Within DFT (PBEsol), a 6-atom Rh nanocluster on the (101) face of α-cristobalite SiO2 carrying 2.4 Me3SiO groups/nm² and 2.4 OH groups/nm² (before reaction with the surface) (remark: the same calculation in r2SCAN+rVV10 missed its lab check; may include a change of the surface itself; an atom lies within the surface; the flat form isn't level) is found to have an energy of the heaped or upright form less the flat-lying form of -1.70 eV. Within RPBE, a 4-atom Ir cluster on bare TiN(111), ending in Ti (unreacted with the surface) (remark: the same calculation in r2SCAN+rVV10 missed its lab check; a larger cell may hold a lower, longer shape; the program warned about an electronic state; the slab's magnetism may be an artefact) is found to have an energy of the heaped or upright form less the flat-lying form of 3.39 eV.